First-principles data

formula, symmetry, system, functional, result
melilite-type Sr2MgGe2O7, -, -, "an independent-particle absorption spectrum (r2SCAN, shifted to HSE06's gap)", theoretical height of the onset of absorption above the band gap 0.11 eV; birefringence at 589 nm 0.041; refractive index at 589 nm 1.70
Sb2AsS2, C2/m, "gap: HSE06, wavelength: 589, thickness: 500", "an independent-particle absorption spectrum (r2SCAN+rVV10, shifted to HSE06's gap)", theoretical height of the onset of absorption above the band gap 0.26 eV; refractive index at 589 nm 4.36; birefringence at 589 nm 1.149
Ba3SiO5, I4/mcm, -, "an independent-particle absorption spectrum (r2SCAN, shifted to HSE06's gap)", theoretical height of the onset of absorption above the band gap 0.55 eV
Y3GaS6, Cmc21, -, "an independent-particle absorption spectrum (r2SCAN, shifted to HSE06's gap)", theoretical height of the onset of absorption above the band gap 0.25 eV; birefringence at 589 nm 0.061; refractive index at 589 nm 2.54